Ba6SiGeO10 [I-42m] by rigid-ion Morse (force field) (remark: doubtful: the cell and its end members may not have kept one structure) -> ΔH_mix relative to Ba₃GeO₅ (I4/mcm) and Ba₃SiO₅ (I4/mcm) 2.150 meV per atom